- 3C-carborundum (space group F-43m), Cr substituting for Si (Cr_{Si}), charge +2, no free-carrier scattering, 1e20 defects/cm³: PBEsol (partly with r2SCAN force constants) + T-matrix and Boltzmann transport (remark: the same calculation in r2SCAN missed its lab check on dopants that give free carriers; the defect's scattering is probably a little low; may not be converged in the phonon mesh; from a small supercell, whose images affect the defect strongly) phonon thermal conductivity at room temperature with defect-induced force-constant changes but no mass difference 321 W/mK